Simulation summary

Pb3CdTe4 (space group C2/m) by TASK -> electron effective mass 0.18 mₑ
ordered Mg0.2Cd0.8O (space group I-4) by r2SCAN -> electron effective mass 0.15 mₑ
KGaGeSe2S2 (space group C2) by r2SCAN -> electron effective mass 0.47 mₑ
ZnGa2GeO6 (space group P-3m1) by HLE17 (remark: doubtful: the gap is so narrow that the bands may be inverted) -> electron effective mass 0.43 mₑ
SrVNO2 (space group Ima2) by mBEEF -> electron effective mass 0.89 mₑ
Zr2Pt2GeSn (space group R3m) by r2SCAN -> electron effective mass 0.96 mₑ
MgZn3S3Te (space group P3m1) by r2SCAN -> electron effective mass 0.20 mₑ
Ca3CdF4Cl4 (space group Pm) by rVV10 -> electron effective mass 0.62 mₑ
ZrSnC2 (space group P3m1) by SCAN+rVV10 (remark: doubtful) -> electron effective mass 0.51 mₑ
Ti3S5O (space group P31m) by HSE06+D3(BJ) -> electron effective mass 1.00 mₑ
Ga2B2N3As (space group Cm) by TASK -> electron effective mass 0.28 mₑ
ZnH2CdO2Cl2 (space group P3m1) by BEEF-vdW -> electron effective mass 0.36 mₑ
Zr3P2O3 (space group Cmcm) by PBEsol (remark: doubtful: the gap is so narrow that the bands may be inverted) -> electron effective mass 0.55 mₑ
RbCsSc2Te4 (space group P-6m2) by LDA -> electron effective mass 0.70 mₑ
MgCdSi2P4 (space group I-4) by HLE17 -> electron effective mass 0.47 mₑ
ordered In0.2Ga0.8Sb (space group Imm2) by r²SCAN+D3(BJ) (remark: doubtful: the gap is so narrow that the bands may be inverted) -> electron effective mass 0.02 mₑ